Computed values

Task: estimate the rev-vdW-DF2 result for MoBr adsorbed on Si-terminated Mo₃Si(110) precovered with 8.9 O per nm² (1.35 nm² cell) (remark: the surface itself rearranges; the layer rearranges into a lower form than its reference).
Answer: d(Mo_ads–Si_surf), shortest 2.37 Å, shortest Mo(adsorbate)–Mo(surface) bond length 2.77 Å and intra-adsorbate Mo–Br bond length 2.39 Å

Q: What does rev-vdW-DF2 give for Mo((CH3)3CN)2Cl2 adsorbed on Mo(110) precovered with 11.4 Si per nm² (1.75 nm² cell) (remark: the surface itself rearranges; an adsorbed state may be short-lived)?
A: The d(Mo_ads–Si_surf), shortest is 2.56 Å, the d(N_ads–Si_surf), shortest is 1.72 Å, the d(Cl_ads–Si_surf), shortest is 2.31 Å, the longest carbon-carbon bond length in the adsorbate is 1.54 Å, the intra-adsorbate Mo–N bond length is 2.00 Å and the maximum C-N bond length within the adsorbate is 1.50 Å.